Calculated properties

bare Cu(100), reaction RuO4 → RuO3* + O*, 1.01 nm² cell | r²SCAN+rVV10 | Ru–O separation at the saddle point for the bond that breaks: 2.25 Å | minimum possible magnitude of the transition state's imaginary frequency: 49 cm-1 | zero-point vibrational energy (ZPVE) correction to the transition-state energy vs separated reactants: -0.05 eV
bare Ru(10-10) surface, reaction RuO4 → RuO3* + O*, 0.92 nm² cell | r²SCAN+rVV10 (remark: other bonds change too; r2SCAN+rVV10's magnetism here may be an artefact) | Ru–O separation at the saddle point for the bond that breaks: 3.14 Å | minimum possible magnitude of the transition state's imaginary frequency: 177 cm-1 | zero-point vibrational energy (ZPVE) correction to the transition-state energy vs separated reactants: -0.05 eV